Computed values

## Y₂Zn (I4/mcm)
optB86b-vdW results
remark: doubtful: it includes the strain energy of another functional's geometry
E_f: -0.17 eV per atom

## ScHf₂B₆ (P6/mmm)
DFT-LDA results
E_f: -1.06 eV per atom

## Ba₄AsI₅ (C2/m)
rev-vdW-DF2 results
E_f: -1.94 eV per atom

## B₂Al₂N₃As (Pmm2)
r2SCAN meta-GGA results
E_f: -0.56 eV per atom